Calculated properties

Crystal, Space group, Method, ΔE_mix vs. R-3 ZnGeO3 and R-3 ZnSnO3 [meV atom⁻¹], Harmonic average of the effective mass of holes over crystal directions [mₑ]
Zn2SnGeO6, R3, DFT (PBE), 10.05, 2.296